Simulation summary

[DFT-r2SCAN] Au-Sn compound Au5Sn (Cmmm): mean Bader effective charge Q_B of Au = -0.17 e, mean Bader effective charge Q_B of Sn = 0.85 e
[r2SCAN+rVV10] C18H18FNO (P-1): mean Bader effective charge Q_B of C = 0.11 e, mean Bader effective charge Q_B of H = 0.06 e, mean Bader effective charge Q_B of O = -1.12 e, mean Bader effective charge Q_B of N = -1.21 e, mean Bader effective charge Q_B of F = -0.70 e